Calculated properties

1. CaFeSiO5 (space group C2/c): r2SCAN meta-GGA rigidity modulus 56 GPa, Young modulus 147 GPa
2. tin monosulfide (SnS) (space group I-4, #82): r²SCAN+rVV10 rigidity modulus 14 GPa, Young modulus 34 GPa; vs measured: SnS (Pnma): shear modulus 14.5 GPa (ultrasonic pulse echo), Young's modulus 39.6 GPa (ultrasonic pulse echo)
3. Ti16B16H (space group Pmm2, #25), treated as non-magnetic: r2SCAN meta-GGA ρ 4.59 g/cm³, cohesive energy per atom 6.22 eV per atom, density of states at the Fermi level 0.447 per eV per atom
4. Li3CuCl4 (space group Pmn2_1, #31): r2SCAN meta-GGA average volume per atom 20.1 A^3/atom
5. alpha-boron: r2SCAN meta-GGA E_form 0.00 eV per atom; vs measured: B (amorphous): formation enthalpy 3.8 kJ/mol (298 K)
6. Cu17O18 (space group P-1, #2): r²SCAN+U+rVV10 maximum atomic magnetic moment μ_max 0.64 μ_B, net magnetization 0.00 T, magnitude of the spin polarization at the Fermi level 0.00 %, magnetic energy difference ΔE = E_other − E_FM (lowest-energy other order) -34 meV per magnetic atom
7. Au2Sc3Ta2N4 (space group P-3m1, #164), treated as non-magnetic: r²SCAN+rVV10 ρ 11.12 g/cm³, cohesive energy per atom 6.57 eV per atom, density of states at the Fermi level 0.367 per eV per atom
8. pyrite-type Ir3Te8 (space group R-3, #148): r2SCAN meta-GGA calculated band gap E_g 0.00 eV
9. FeGaCrO4 (space group Imma, #74): r²SCAN+U E_form -2.08 eV per atom
10. Li2HgZn2SnS6 (space group P-4): HSE06 hybrid DFT calculated band gap E_g 2.63 eV
11. CdPtO3 (space group Pnma, #62): HSE06 hybrid DFT calculated band gap E_g 1.93 eV
12. SrLa2Rh4As4 (space group Pmmm): r2SCAN meta-GGA K_0 102 GPa
13. Li2Ba2AgAsTe2 (space group P63/mmc): r²SCANh E_form -1.36 eV per atom
14. CaLa2Pd2 (space group R-3, #148): r2SCAN meta-GGA K_0 49 GPa
15. AsSBr (space group P2_1/c, #14): HSE06+D3 calculated minimum vertical gap between the valence and conduction bands 2.91 eV, calculated band gap in the presence of spin-orbit coupling 2.73 eV, ρ 4.18 g/cm³, energy relative to competing phases -13 meV atom⁻¹; vs measured: AsSBr (phase not stated): band gap 2.5 eV (thermal gap from conductivity, conductivity versus temperature)
16. WPt3 (space group Cm, #8): r2SCAN meta-GGA K_0 301 GPa
17. KSn30MoSe32 (space group P1, #1): r²SCAN+rVV10 (remark: the magnetic order is undecided) maximum atomic magnetic moment μ_max 1.95 μ_B, net magnetization 0.02 T, magnetic energy difference ΔE = E_other − E_FM (lowest-energy other order) 0.0 meV per magnetic atom
18. Tb2Te2S (space group R-3m, #166): HSE06+D3 (remark: 4f levels left out) calculated band gap E_g 0.70 eV
19. Cs2La2Ti3O10 (space group I4/mmm, #139): r²SCAN+U+rVV10 E_form -3.32 eV per atom
20. BaMo4N6 (space group Pmm2, #25): r2SCAN meta-GGA rigidity modulus 73 GPa, Young modulus 195 GPa
21. Y3Ni8Ge8(001) surface (space group I4/mmm, #139), treated as non-magnetic: r2SCAN meta-GGA work function 4.69 eV
22. stannite-type Cu2CdSiTe4: HSE06 with spin-orbit coupling calculated band gap E_g 1.05 eV
23. VO2F (space group Cc): r²SCAN+rVV10 K_0 40 GPa
24. Bi5Ir3Mo12O48 (space group R3, #146): r2SCAN meta-GGA average volume per atom 20.3 A^3/atom
25. RbCa3Nb4O13 (space group Pmc2_1, #26), treated as non-magnetic: r2SCAN meta-GGA ρ 4.51 g/cm³, cohesive energy per atom 6.39 eV per atom, density of states at the Fermi level 0.093 per eV per atom
26. Cs2Na2SnSi11As10P2 (space group Pm, #6): HSE06 hybrid DFT calculated band gap E_g 1.96 eV
27. Ni2Ir3Zn3 (space group P4/mmm, #123): r2SCAN meta-GGA rigidity modulus 106 GPa, Young modulus 273 GPa
28. BaPd7ClF15(11-23) surface (space group R3, #146): r2SCAN meta-GGA (remark: may be polar) surface energy 0.55 J/m2
29. Ru2VIn (space group Fm-3m, #225): r²SCAN+rVV10 K_0 239 GPa
30. CoAlGeO5 (space group P-1, #2): r2SCAN meta-GGA K_0 180 GPa
31. monoclinic Gd2MoO6(42-1) surface: band alignment (HSE06, as a correction to r²SCAN) (remark: about 1.6 eV more on a face of like energy) HSE06 valence band offset (hole barrier) from InP 1.48 eV
32. Na2Ba3Ca5B6N12 (space group P-1), (010) surface: r2SCAN meta-GGA (remark: may be polar) surface energy 1.12 J/m2